Simulation summary

CrOCl, atomically thin sheet, biaxial in-plane strain ε = +0.8% by DFT-PBEsol → highest spin moment of any atom 2.407 μB, ΔE vs. the undeformed cell 1.442 meV/atom, mean in-plane stress (σxx + σyy)/2 (negative in compression) 1.442 N/m
PbGe5 [C2/m, No. 12] by DFT-PBEsol → atomic volume 25.7 Å³/atom